DFT results

| crystal | system | functional | quadrupole coupling eQVzz/h of ⁹¹Zr [MHz] | net spin on the atom (in its Voronoi cell) [electrons] |
|---|---|---|---|---|
| monoclinic ZrO2 | carbon–yttrium complex (C(O)–Y(Zr)), charge 0, spin 1/2, on the O site with 3 Zr at a mean 2.09 Å, about C1 symmetry, nucleus: Zr with 6 O at 2.09 to 2.31 Å and 1 C at 2.25 Å, 2.25 Å from the atom with the most spin | r2SCAN on HSE06 geometries | -27.2 | 0.015 |